Simulation summary

We ran HSE06-D3(BJ)//r²SCAN+rVV10 on MoCl5 adsorbed on a full inhibitor layer of methanesulfonic acid (bound by MeSO3H + OH* → CH3SO3* + H2O; 3.6 per nm²), less one molecule per cell, on a-Al2O3 with an OH site density of 7.2 sites/nm² (1.11 nm² cell) (remark: not checked against measurements; includes a rearrangement of the surface; one patch of a glass that a learned potential made; the adsorbed precursor has a lower state, perhaps behind a barrier; the slab has a lower form) and found that its E_ads of the molecule (negative = bound) is -1.14 eV.

We ran rev-vdW-DF2//r²SCAN+rVV10 on butyltrihydroxysilane adsorbed on bare W(110) surface (1.13 nm² cell) (remark: this method missed its lab check on desorption; the adsorbed molecule has a nearly broken bond) and found that its E_ads of the molecule (negative = bound) is -1.84 eV.

When MoO2Cl2 adsorbed on a full inhibitor layer of benzotriazole (bound by benzotriazole + OH* → C6H4N3* + H2O; 2.1 per nm²), less one molecule per cell, on a-SiO2 with an OH site density of 4.1 sites/nm² (1.45 nm² cell) is calculated with rev-vdW-DF2//r²SCAN+rVV10 (remark: not checked against measurements; a better pose may have been missed; one patch of a glass that a learned potential made; the reference layer relaxed to a lower form; the slab has a lower form), the E_ads of the molecule (negative = bound) is -0.60 eV.

We ran optB88-vdW//r²SCAN+rVV10 on HfCl4 adsorbed on a full inhibitor layer of pyridine (bound by pyridine + H* → C5H6N*; 1.4 per nm²), less one molecule per cell, on amorphous TiO2 with 4.1 OH per nm² (1.46 nm² cell) (remark: not checked against measurements; one patch of a glass that a learned potential made) and found that its E_ads of the molecule (negative = bound) is -2.29 eV.